Computed values

With CCSD(T) with measured sublimation enthalpies, we obtain for the reaction Ru(cymene)(tmm)(g) + 4 H2(g) → Ru(s) + 7 C2H4(g) (cymene: p-cymene, tmm: trimethylenemethane) a reaction enthalpy at 298 K of 2.12 eV.